PbSi3C2Ge2 (P3m1) / r2SCAN (remark: doubtful: it includes the strain energy of another functional's geometry) / energy of formation 0.2 eV/atom
B2Al3AsSb4 (Imm2) / PBE+D3 / energy of formation 0.2 eV/atom
GaAlO3 (R32) / r2SCAN / energy of formation -2.7 eV/atom
ordered Cd0.75Hg0.25Se0.75Te0.25 (P3m1) / PBEsol / energy of formation -0.4 eV/atom
ZrSnS3Se (P3m1) / PBE (remark: doubtful: it includes the strain energy of another functional's geometry) / energy of formation -0.9 eV/atom
Ti2ZrWSi4 (titanium zirconium tungsten silicide) (Pm) / r2SCAN+rVV10 (remark: doubtful: it includes the strain energy of another functional's geometry) / energy of formation -0.6 eV/atom
SbB5P6 (Amm2) / LDA (remark: doubtful: it includes the strain energy of another functional's geometry) / energy of formation 0.5 eV/atom
intermetallic Fe7Ru (P-6m2) / PBEsol / energy of formation 0.0 eV/atom
PbSiPAs (R3m) / r2SCAN+rVV10 (remark: doubtful: it includes the strain energy of another functional's geometry) / energy of formation 0.1 eV/atom
Ga3Al3As2Sb4 (Cm) / r2SCAN / energy of formation -0.3 eV/atom
ScYN2 (scandium yttrium nitride) (P3m1) / PET-MAD-S 1.6 (machine-learned potential) / energy of formation -2.1 eV/atom
tetragonal PbTiO3 / r2SCAN (remark: doubtful: it includes the strain energy of another functional's geometry) / energy of formation -2.6 eV/atom; vs measured: formation enthalpy = -286.5 kcal/mol (distorted CaTiO3 type, 298 K)
Cd4SSe2Te (C2/m) / PBEsol / energy of formation -0.4 eV/atom
intermetallic Fe6Pd7In13 (R-3) / PBE / energy of formation -0.1 eV/atom
LiGaTe2 (lithium gallium telluride) (R3m) / PBEsol / energy of formation -0.5 eV/atom
KLaTi2O6 (potassium lanthanum titanium oxide) (Pmm2) / MACE-MPA-0 (machine-learned potential) / energy of formation -3.2 eV/atom
ordered Cd0.25Zn0.75O (Cm) / PBE (remark: doubtful: it includes the strain energy of another functional's geometry) / energy of formation -1.3 eV/atom
CuSe2NbO7 (Cmcm) / PBE+D3(BJ) / energy of formation -1.3 eV/atom
WTiC2 (tungsten titanium carbide) (R-3m) / LDA / energy of formation -0.5 eV/atom
SnSi2O6 (C222) / MACE-MPA-0+D3(BJ) (machine-learned potential) / energy of formation -2.5 eV/atom
ZrS2 (zirconium sulfide) (P63mc) / LDA (remark: doubtful: it includes the strain energy of another functional's geometry) / energy of formation -1.7 eV/atom; vs measured: ZrS2 (hexagonal, P-3m1): formation enthalpy = -577.4 kJ/mol (298 K)
LaScO3 (lanthanum scandium oxide) (P3m1) / r2SCAN (remark: doubtful: it includes the strain energy of another functional's geometry) / energy of formation -3.6 eV/atom
InAl2P2N (P3m1) / PBEsol / energy of formation -0.3 eV/atom
CsMn2F6 (Fd-3m) / PBE+U / energy of formation -3.0 eV/atom